Calculated properties

Tin-site gallium in CaMn2SnO6 (R3) (1 in 4) was studied in HSE06 hybrid DFT (remark: doubtful), where its calculated largest spacing between adjacent energy levels near the Fermi level equals 0.710 eV.
Tin-site bismuth (site 4 of 7) in MgSn7O8 (I4mm) (1 in 14) was studied in TM (remark: doubtful: it includes the strain energy of another functional's geometry), where its substitution energy equals 1.0 eV.
Within r2SCAN+SOC, TiNb2Mo5 (I4/mmm) is found to have a density of electronic states g(E) within roughly 0.4 eV on either side of the Fermi level of 0.764 states/eV per atom.
Gallium-site tin (site 5 of 7) in Ga7P3As3Sb (R3m) (1 in 21) was studied in r2SCAN meta-GGA, where its lattice parameter a equals 4.022 Å, its c equals 68.58 Å, its ⟨d_NN⟩ (dopant site, 4-fold coordination) equals 2.615 Å and its lattice volume change on a per-atom basis equals 1.841 %.
The (110) surface of Mn2IrAl (F-43m) (8.3 Å film) was studied in DFT (PBEsol) (remark: doubtful), where its magnetization M equals 1.0 μB/atom.
La2NiN2 (I4/mmm) was studied in PBEsol+DMFT, where its largest lasting magnetic moment of any d shell in the paramagnetic regime equals 0.041 Bohr magnetons and its largest unscreened (instantaneous) d-shell local moment equals 0.870 Bohr magnetons.
Lead-site antimony in PbCdSn2Se4 (P-1) (1 in 4) was studied in r2SCAN meta-GGA, where its substitution energy equals 1.7 eV.
FeB-type HfSi (Pnma) was studied in MS-PBEl, where its density of electronic states g(E) within roughly 0.4 eV on either side of the Fermi level equals 0.263 states/eV per atom.
GaAl4N5 (Imm2) was studied in PET-MAD-S 1.6 (machine-learned potential), where its cell volume per atom equals 11 Å^3/atom.
Sc4BiTe2Se (I4/mmm) was studied in PET-OMat-S (machine-learned potential), where its ΔH_f equals -1.1 eV atom⁻¹.
Within DFT (PBEsol), tellurium-site phosphorus in Zr6AlTe2 (P31m) (1 in 6) is found to have a density of electronic states g(E) within roughly 0.4 eV on either side of the Fermi level of 0.696 states/eV per atom.
A neutral vacant germanium site (next to 2 Ge and 8 Mo) in Ti2Mo8Ge3Si3 (P1) (32-atom cell, from the pure elements) was studied in HSE06 hybrid DFT (remark: doubtful: it includes the strain energy of another functional's geometry), where its formation energy E_f equals 0.9 eV.